Calculated properties

InGaZnO4 quenched into the amorphous state at 3 K ps⁻¹, In atom (with a share of the trapped electrons; neighbours O at 2.09, 2.18, 2.24 and 2.26 Å; nearest metal Zn at 2.82 Å; 4.88 Å from the defect) at interstitial H (charge -1; as a hydroxyl; nearest metals Ga at 2.4 Å, Ga at 2.5 Å, Zn at 2.5 Å, Ga at 2.8 Å and In at 2.8 Å) | LAK ΔSCF on r2SCAN geometries (remark: not checked against measurements; a learned potential made the glass; the structure isn't a minimum in HSE06; metals trap two of the electrons, and in HSE06 such forms are almost never as stable as charge +1; includes a lasting rearrangement of the glass; without the cell's charged background, about 0.2 eV higher per unit of positive charge) | ΔE_B(In 3d) with respect to the pristine-film In average -0.08 eV